Simulation summary

| Compound | Case | Method | Remark | Result |
|---|---|---|---|---|
| clean AlN(10-10) | ordered monolayer of the phosphonic acid C12H11O3P (R-PO(OH)2 → RPO3H* + H*, R = biphenyl-4-yl, H* on a surface anion), 3.24 molecules/nm², 1 per cell | rev-vdW-DF2 | protons moved, so the layer isn't quite the equation's product | mean number of bonds to the surface 2 per molecule; mean bond length from the molecule's O to the surface's Al 1.75 Å |
| clean Rh(111) | ordered monolayer of the thiol C2H6S (R-SH → RS* + ½ H2, R = ethyl), 4.6 molecules/nm², 2 per cell | rev-vdW-DF2 | - | mean number of bonds to the surface 2.5 per molecule; mean bond length from the molecule's S to the surface's Rh 2.38 Å |